{"formula": "Mo₃N₂", "sg": "R-3m", "case": "Mn in dilute solid solution", "xc": "r2SCAN", "ΔH_sol(Mn on Mo site) [eV]": 0.09, "solution energy of Mn on the Mo site at saturation [eV]": 0.50, "Mn_Mo defect relaxation volume ΔV_rel [Å3]": -0.1}